With PET-OMat-S (machine-learned potential), we obtain for a neutral missing iodine atom (V_I) in silver iodide (AgI) (space group I4̄m2) (under +3% of biaxial strain in the (001) plane, 32-atom cell, Ag-rich) a ΔEf of 1.40 eV. Calculations on a neutral missing oxygen atom (V_O) in ordered Mg₀.₅Zn₀.₅O (space group P4̄m2) (32-atom cell, from the pure elements) with PBEsol yield a ΔEf of 4.83 eV. Calculations on a neutral cesium antisite on the potassium site (Cs_K) in ordered Cs₀.₅K₀.₅HF₂ (space group I422) (under +1.6% of biaxial strain in the (001) plane, 32-atom cell, from the pure elements) with SevenNet-l3i5 (machine-learned potential) yield a ΔEf of -0.16 eV. Calculations on a neutral missing nickel atom (V_Ni) in β-nickel monoaluminide (32-atom cell, Ni-rich) with MACE-MPA-0 (machine-learned potential) yield a ΔEf of 1.15 eV.